Calculated properties

a Ga dangling bond (backed by two As and one O) with Ge in place of the Ga near the interface of Al2O3 on Ga-terminated GaAs(001) (0.7 Å into the GaAs from interface 1, the upper cation-terminated (001) face of GaAs against Al2O3) was studied in TASK (remark: one site in one model; one charge is only metastable; the same calculation in HSE06 missed its lab check), where its Et − Ev (+2/+1), GaAs equals -0.49 eV and its Et − Ev (+1/0), GaAs equals -0.10 eV.